When tetragonal barium orthoplumbate (001) grown on cubic NbRuSb(110), coincidence cell 2 is calculated with r2SCAN+rVV10, the ideal work of separation (W_sep) is 2.23 J/m2, the shortest interatomic distance across the interface is 1.79 Å and the interface dipole barrier is -2.00 eV.

When Pnnm OsAs2(010) on R-3c Al2O3(11-23) is calculated with r2SCAN+rVV10, the ideal work of separation (W_sep) is 0.788 J/m2, the shortest interatomic distance across the interface is 1.88 Å and the interface dipole barrier is 0.167 eV.